Q: What does RPBE//r²SCAN+rVV10 give for the etch reaction ZnCl2(s) + HNMe2(g) → ZnCl(NMe2)(g) + HCl(g) of bulk crystalline ZnCl2 (Pna21) (remark: only r2SCAN+rVV10 has a lab check's verdict)?
A: The total reaction energy per atom removed is 1.71 eV.